Within r2SCAN meta-GGA, delta-Al3Ni2 (P-3m1) is found to have an average volume per atom of 13.5 Å³ per atom.

W4Ta7Mo5 (P-43m) was studied in r2SCAN meta-GGA (remark: doubtful: two programs disagree under PBEsol), where its optical constant n at 589 nm equals 3.075, its k at 589 nm equals 2.918 and its k at 193 nm equals 3.500.

In6NSb3As2 (Cm) was studied in DFT-LDA, where its N(E) within ~0.4 eV of EF equals 0.140 states/eV per atom.

A Pb atom occupying a Te lattice site (6-fold site) in Te4O9 (R-3) (1 in 8) was studied in HLE17, where its total spin moment ms of the cell equals 2 μB and its maximum local spin moment equals 0.207 μB.

Within DFT (PBEsol), W substituting for Sc (next to 2 As, 3 Sb and 1 Te) in Sc4Sb2AsTe (P2/m) (1 in 16) is found to have a N(E) within ~0.4 eV of EF of 0.371 states/eV per atom.

Within HSE06 hybrid DFT, a (0001) film of Co3Zn2Ge2 (about 13 Å thick (on the ordered crystal's own axes), with Hg for the outermost Zn) (remark: doubtful) is found to have an electron work function of 4.15 eV.

Within vdW-DF-C09, Ir2CuZn5 (I4/mmm) (remark: doubtful) is found to have a N(E) within ~0.4 eV of EF of 0.340 states/eV per atom.

Within PET-OMat-S (machine-learned potential), MoGeSi (1 0 1) (P4/nmm) (12.4 Å film) is found to have a surface energy per unit area of 1.73 J/m^2.

Within DFT (PBEsol), Ga2AlAsSe3 (Cm) is found to have a calculated max. energy gap near EF of 0.399 eV and a calculated HOMO-LUMO energy gap ΔEHL of 0.399 eV.

Within mBEEF, CaIrNi (C2/m) is found to have a N(E) within ~0.4 eV of EF of 0.686 states/eV per atom.

A neutral Ga-site vacancy (site 1 of 4) in Ga4TeSe3 (P2_1/m) (32-atom cell, from the pure elements) was studied in r²SCAN+D3(BJ), where its formation energy E_f equals 2.58 eV.

Ir2NiCu2Al3 (Cmm2) was studied in DFT (PBEsol), where its N(E) within ~0.4 eV of EF equals 0.532 states/eV per atom.

Nb2WTiO8 (Cmmm) was studied in r²SCAN+rVV10, where its N(E) within ~0.4 eV of EF equals 0.364 states/eV per atom.

The (0 1 0) face of BaMgF4 (barium magnesium tetrafluoride) (Cmcm) (21.6 Å film) was studied in r²SCAN+SOC, where its valence band maximum below the vacuum level equals 8.73 eV.

SrH4N2 (1 1 0) (I4_1/amd) (7.7 Å film) was studied in mTASK, where its valence band maximum below the vacuum level equals 4.35 eV.

Within r2SCAN meta-GGA, the (110) surface of CaRu2Ga3 (Cmcm) (18.1 Å film) is found to have a N(E) within ~0.2 eV of EF of 0.565 states/eV per atom.